Task: estimate the rev-vdW-DF2 result for a nanosheet of Ni2P2As3F3 [Cm] (2-layer stack).
Answer: average nearest-neighbor distance 1.997 Å, thickness between the outermost atoms 10.39 Å and average interlayer spacing 6.675 Å